Calculated properties

bare anatase TiO2(101), surface Ti atom (bonded to 5 O, and to Cl of the adsorbate; 0.8 Å below the adsorbate-free surface's top heavy atom) beside intact adsorbed Si2Cl6, coverage 0.86 per nm² by PBEsol ΔSCF on r2SCAN+rVV10 geometries (remark: its lab check passed, but had no case like this; at best metastable, as a reacted form is lower; less sure for a transition metal in a compound) -> Ti 2p3/2 binding energy shift relative to the substrate peak -0.14 eV